| Compound | Space group | Case | Method | Remark | Result |
|---|---|---|---|---|---|
| reaction CoCl* → Co* + Cl* on the Co/Si-terminated CoSi2(110) surface | - | - | r2SCAN+rVV10//rev-vdW-DF2 | this method puts whole depositions too far uphill | surface reaction energy ΔE, each adsorbate in its own cell -0.54 eV |
| aluminum nitride (AlN) | - | hafnium–hafnium complex (Hf(Al)–Hf(Al)), charge -1, spin 1/2, about Cs symmetry, nucleus: Al with 4 N at 1.83 to 1.91 Å, 3.01 Å from the atom with the most spin | DFT-HSE06 | the isotropic part lacks core polarization | smallest-magnitude principal value of the ²⁷Al hyperfine tensor 7.45 MHz; intermediate-magnitude principal component of A(²⁷Al) 8.48 MHz; principal ²⁷Al hyperfine coupling of largest magnitude 12.4 MHz |
| the gas-phase reaction MoCp2 + C6H5OH → MoH(OC6H5)Cp2 | - | second reactant: a molecular model of a phenolic hydroxyl; surface modeled: an oxidised carbon mask, or a resist | transition-state theory with Eckart tunneling on ωB97M-V//ωB97X-D3(BJ) | not checked against measurements; needs a change of spin, so may be far slower; another path, which needs no crossing of spins, may set the rate | log10 of the singlet-channel high-pressure limiting rate coefficient in cm³ molecule⁻¹ s⁻¹ at 100 °C -22.1; log10 of the singlet-channel high-pressure limiting rate coefficient in cm³ molecule⁻¹ s⁻¹ at 200 °C -20.9; log10 of the singlet-channel high-pressure limiting rate coefficient in cm³ molecule⁻¹ s⁻¹ at 300 °C -20.1; log10 of the singlet-channel high-pressure limiting rate coefficient in cm³ molecule⁻¹ s⁻¹ at 400 °C -19.5 |
| α-cristobalite SiO2(101) surface with 4.9 single silanol groups per nm² | - | band of the O-H stretch of weakly hydrogen-bonded OH bonded to Si (the lower in wavenumber of 2 such; one mode per cell) at the reacting site before the step Al-O-H* + HfCl4 → Al-O-HfCl3* + HCl (earlier: AlMe3 monomer binds at O-H and loses Me as CH4, then H2O replaces the grafted group's Me with OH, releasing CH4 (twice)), A_cell = 1.6 nm² | r2SCAN+rVV10 | not checked against measurements | infrared intensity per cell for polarization perpendicular to the surface 16 km/mol |
| reactant complex of the gas-phase silylation Cu(iPr-amd) + SiH2Cl2 → Cu(SiHCl2) + HiPr-amd | - | singlet; HiPr-amd: N,N'-diisopropylacetamidine, iPr-amd: N,N'-diisopropylacetamidinate | PW6B95-D3(BJ)//ωB97X-D3(BJ) | not checked against measurements | enthalpy minus the summed enthalpies of the isolated reactants, all at 298 K -87.9 kJ mol⁻¹ |
| hydroxylated (001) face of anatase-phase TiO2 bearing 4.7 terminal OH groups per square nanometer | - | surface Ti atom (bonded to 6 O; 1.4 Å below the adsorbate-free surface's top heavy atom) beside intact adsorbed Si(nPr)(OMe)3, surface coverage 0.78 nm⁻² | HSE06 ΔSCF on r2SCAN+rVV10 geometries | its lab check passed, but had no case like this; the real surface's full reconstruction is left out; its calibration, in a metal, may not carry over; less sure for a transition metal in a compound | Ti 2p3/2 binding energy (referenced to the vacuum level of the adsorbate-free surface, calibrated to one measured line) 463.59 eV |
| rs-ZnO with 41.7 cation% Ca | - | unstressed, disorder represented by a single Zn28Ca20O48 quasirandom cell | DFT-PBEsol | not checked against measurements | a-axis length 4.504 angstrom |
| transition state for the gas-phase abstraction reaction Nb(CH3)3Cl2 + CH3 → Nb(CH3)3Cl + CH3Cl | - | on the doublet potential energy surface | ωB97X-D3(BJ) | - | abs(ν_imag) 697 cm-1; bond length d_Nb–C of the additional bond between the two reacting species 3.96 angstrom; Mayer bond index of the additional Nb–C bond joining the two reactants 0.18; Hirshfeld group charge Q of the atoms originating from the first reactant -0.07 e; N_α − N_β on the first reactant fragment 0.48 |
| clean monoclinic HfO2(001) surface | - | Cl atom (in Cl3Si; bonded to Si, and to Hf of the surface) of reacted SiCl4 (split into Cl3Si (on Hf and O) and Cl (on Hf)), surface coverage 0.95 nm⁻² | PBEsol ΔSCF on r2SCAN+rVV10 geometries | its lab check passed, but had no case like this; the surface is metastable, as it has a lower form; includes a rearrangement of the slab; other products may be lower | Cl 2p3/2 binding energy (referenced to the vacuum level of the adsorbate-free surface, calibrated to one measured line) 205.96 eV |
| InGaZnO4 in the amorphous state | - | In atom (neighbours O at 2.08, 2.12, 2.23, 2.33 and 2.35 Å; nearest metal Ga at 2.83 Å; 3.31 Å from the defect) with the most spin in its sphere at an O vacancy holding one H (charge 0; as H on metal; the missing O was bonded to 1 In, 2 Ga and 1 Zn; nearest metals Ga at 1.8 Å, Zn at 2.1 Å, In at 2.3 Å, Ga at 2.4 Å and In at 3.3 Å) | HSE06 on r2SCAN geometries | not checked against measurements; a learned potential made the glass; it may ionize in a larger cell; this method's Ga and In couplings were 30 to 70% too small in two measured radicals; the isotropic part lacks core polarization; this form is never the stable one in HSE06 | ¹¹⁵In isotropic hyperfine coupling constant 3667 MHz; smallest-magnitude principal value of the ¹¹⁵In hyperfine tensor 3599 MHz; ¹¹⁵In hyperfine interaction along the principal axis of second-strongest coupling 3602 MHz; ¹¹⁵In HFCC (largest-magnitude principal component) 3798 MHz |
| Mg at the Σ13 (510)[001] symmetric tilt grain boundary in fcc Al | - | substituting for Al 2.7 Å from the boundary plane, one solute atom per 1.22 nm² | DFT-r2SCAN | this method missed its lab check | segregation energy ΔE_seg from a bulk Al substitutional site (negative if bound) -0.08 eV |
| bare Ge(100), with buckled dimers (p(2×2)) | - | band of the C-H stretch of CH2 bonded to C and N (the higher in wavenumber of 2 such; one mode per cell) at the reacting site after the step Hf(NEtMe)4 → Hf(NEtMe)3* + NEtMe*, 1.3 nm² cell | DFT-PBEsol | not checked against measurements; another conformer than in r2SCAN+rVV10; the product may have lower forms; rough, from few k-points | in-plane infrared intensity I_x + I_y per cell 9.1 km/mol |
| InP(110) (bare) | - | band of the rock of CH3 bonded to Si (the 2nd highest in wavenumber of 4 such; 2 modes per cell) at the reacting site after the step SiMe3(NMe2) → SiMe3* + NMe2*, A_cell = 1.5 nm² | r2SCAN+rVV10 | the product may have lower forms | intensity-weighted average harmonic wavenumber 842 cm-1; harmonic frequency with H replaced by D 703 cm-1 |
| molybdenum phosphide (MoP) | #187 | free-standing 0.65 nm thick (11-20) film, 4 layers of atoms, upper face decorated with ordered chlorine adatoms at an areal density of 5.6 nm⁻² | DFT-r2SCAN | magnetic here, unlike the bulk, perhaps spuriously; functionals differ widely on its moments | density of states at the Fermi energy per conductor atom 0.395 states/(eV atom) |
| Pd3Si-terminated Fe2P-type Pd2Si(0001) / 7.4 F atoms per nm² / Pd3Si2-terminated Fe2P-type Pd2Si(0001) junction | - | layers from bottom to top, close-packed rows in parallel, the two leads related by a twin | LAK + Landauer transport | the same calculation in r2SCAN missed its lab check on sharp joins of pure metals; an idealized interface; may not be converged; a lower structure may exist | specific resistance 3.05 fΩ m²; average electron reflection coefficient 59.4 %; Landauer conductance per unit cross-sectional area 0.1947 ×10¹⁵ S/m² |
| amorphous 2:1:3 indium-gallium-zinc oxide | - | O atom (bonded to 3 In and 1 Zn; 3.56 Å from the defect) at an O vacancy (charge 0; the missing O was bonded to 3 In and 1 Zn; nearest metals In at 1.9 Å, Zn at 2.3 Å, In at 2.4 Å, In at 2.5 Å and Zn at 2.8 Å) | LAK on r2SCAN geometries | such values missed their lab check; a learned potential made the glass; it may ionize in a larger cell | ¹⁷O C_Q 2.26 MHz |
| ordered AlSb0.125As0.875 | #216 | silicon substituting for aluminum, ordered alloy, 16e site, 3 As + 1 Sb neighbours at a mean 2.49 Å, pure elements as reservoirs | r2SCAN with HSE06 band edges | not checked against measurements | defect formation energy E^f for a mid-gap Fermi level 1.08 eV; q minimizing the formation energy E_f(q) at E_F = E_g/2 above the VBM 1 e |
| Sn(NMe2)4 adsorbed on bare hexagonal La2O3(0001) | - | not dissociated, surface concentration 0.83E14 cm-2 | r2SCAN+rVV10 | - | deformation energy of the surface 0.41 eV; adsorbate distortion energy 1.24 eV; adsorbate-surface interaction energy E_int at the adsorbed geometry -4.03 eV; nonlocal dispersion contribution to the adsorption energy -0.98 eV |
| rhombohedral LaAlO3 | R-3c | interstitial N, with the pure elements as reservoirs | DFT-HSE06 | a lower state may be missing; the guest may have taken a host atom's site; not checked against measurements | defect formation energy at the valence band maximum (q = -3) 17.22 eV |
| Ge on Si's site near the interface of SiO2 on Si0.75Ge0.25(001) strained to Si | - | 5.5 Å into the amorphous SiO2 from interface 2, at a site bonded to 4 O, Fermi level at the VBM of Si0.75Ge0.25, against Ge and Si | DFT-r2SCAN | one site in one model; not checked against measurements | E_form(q = 0) 3.81 eV |
| restructured C54 TiSi2(001) with 7.7 O nm⁻² adsorbed on the initially bare surface | - | reaction O(g) → O(surface), A = 1.57 nm² per surface cell | rev-vdW-DF2//r2SCAN+rVV10 | not checked against measurements; a rebuilt layer, which a real surface needn't reach | mean ΔE_rxn from zero up to this coverage -7.14 eV |
| missing Si atom near the SiO2/4H-SiC(11-20) interface | - | in 4H-SiC, 5.3 Å from interface 1, site coordinated by 4 C | DFT-HSE06 | one site in one model; one charge is only metastable; this method missed its lab check | optical charge-transition level from charge -3 to -4, relative to the 4H-SiC VBM 3.70 eV; Franck-Condon shift in the final state of the -3 → -4 charge transition 0.41 eV; optical charge-transition level from charge -4 to -3, relative to the 4H-SiC VBM 2.91 eV; Franck-Condon shift in the final state of the -4 → -3 charge transition 0.39 eV; offset ΔQ of the potential energy minima in the configuration coordinate diagram, -3/-4 0.8 amu^½ Å |
| polar Pca2₁ HfO2 containing La on 6.25% of cation sites together with compensating O-site vacancies on 1.56% of O sites | - | (111) epitaxial film, biaxial strain of -3%, alloy modelled by one Hf30La2O63 SQS, spatially uniform switching where the spacer layers turn polar and the polar layers turn into spacers | DFT (LDA) | not checked against measurements | polarization switching barrier 54.6 meV per formula unit; energy difference between the reversed and initial states at fixed dopant positions 35.6 meV per formula unit; c-axis spontaneous polarization, half the polarization change on switching 54.8 μC cm⁻² |
| 4H-silicon carbide | - | sulfur–magnesium complex (S(C)–Mg(Si)), 4H polytype, charge +1, C3v symmetry, local vibrational mode: the 2nd highest of 2, mostly of atoms other than the defect's Mg, in a phonon gap | RPBE at r2SCAN's lattice | its lab check passed, but had no case like this | ω_harm (96-site cell, 1 k-point) 661 cm-1 |
| amorphous In-Ga-Zn oxide (In:Ga:Zn = 1:1:2) | - | Ga atom (bonded to 4 O; 3.49 Å from the defect) at an O vacancy (charge +2; the missing O was bonded to 1 Ga and 2 Zn; nearest metals Zn at 2.4 Å, Zn at 2.5 Å, Ga at 3.0 Å, Zn at 3.1 Å and Ga at 3.3 Å) | DFT-r2SCAN | such values missed their lab check; a learned potential made the glass | ⁷¹Ga QCC (C_Q) 19.2 MHz; EFG asymmetry parameter η 0.53 |
| m-zirconium oxide | - | vacancy–aluminum complex (V(O)–Al(Zr)), charge 0, spin 1/2, on the O site with 3 Zr at a mean 2.09 Å, about C1 symmetry, nucleus: O with 1 Al at 1.92 Å and 2 Zr at 2.04 to 2.07 Å, 3.7 Å from the atom with the most spin | DFT-HSE06 | - | ¹⁷O principal hyperfine coupling constant (smallest in magnitude) -9.97 MHz; ¹⁷O principal hyperfine coupling constant (middle by magnitude) -10.1 MHz; principal component of A(¹⁷O) with the largest absolute value -16.5 MHz; core spin-polarisation contribution to A_iso(¹⁷O) 1.47 MHz |
| AsGaIn≡As• centre near the interface of Al2O3 on As-terminated In0.5Ga0.5As(001) | - | 1.4 Å into the In0.5Ga0.5As from interface 2, the lower As-terminated (001) face of In0.5Ga0.5As against Al2O3, total charge 0, reaction: As-H + H2O → As-OH + H2 | DFT-r2SCAN | one path at one site in one model; an end point may not be fully relaxed; may include a change elsewhere in the stack; more than one step, with one saddle converged; not checked against measurements | E_TS − E_FS 0.45 eV |
| hydroxylated wurtzite ZnO(0001), with 5.6 bridging OH per nm² | - | C atom (in C2H5; bonded to 2 H and C, and to Zn of the surface) of reacted AlEt3 (split into C4H10Al (on O) and C2H5 (on Zn)), coverage 0.92 per nm² | r2SCAN ΔSCF on r2SCAN+rVV10 geometries | its lab check passed, but had no case like this; the slab has an unscreened polarization field; the slab's own field lowers the top's lines by roughly 0.2 eV against the substrate's; other products may be lower | C 1s binding energy (referenced to the vacuum level of the adsorbate-free surface, calibrated to one measured line) 286.49 eV |
| C on O's site near the interface of amorphous Al2O3 on β-Ga2O3(-201) | - | 0.8 Å into the β-Ga2O3 from interface 1 | DFT-HSE06 | one site in one model; this method missed its lab check | charge transition level (CTL) 0/-1 with the β-Ga2O3 VBM set to zero 3.66 eV |
| germanium dangling bond with two Ge neighbors and one O neighbor, near the interface between Ge(001) and GeO2 | - | 0.9 Å into the Ge from interface 1, total charge 0, reaction: Ge-H + NH3 → Ge-NH2 + H2 | HISS | one path at one site in one model; the bonds that change differ from those named; an end point may not be fully relaxed; may include a change elsewhere in the stack; not checked against measurements | final-state energy relative to the isolated neutral passivated site and gas-phase NH3 0.25 eV |
| reaction Al(CH3CH(CH2)CH3)2I* → Al(CH3CH(CH2)CH3)I* + CH3CH(CH2)CH3* on Al/Cu-terminated η2-CuAl(001) (axes b < c < a) | - | - | optB88-vdW//rev-vdW-DF2 | this method puts whole depositions too far uphill | surface reaction energy ΔE, each adsorbate in its own cell -0.25 eV |
| silicon (Si) | - | chromium–tin complex (Cr(i)–Sn(Si)), charge +1, spin 5/2, about C2v symmetry, nucleus: Si with 3 Si at 2.32 to 2.39 Å, 1 Cr at 2.51 Å and 1 Sn at 2.61 Å, 2.51 Å from the atom with the most spin, mean of 2 alike | PBEsol on HSE06 geometries | - | Voronoi spin population of the atom 0.130 electrons |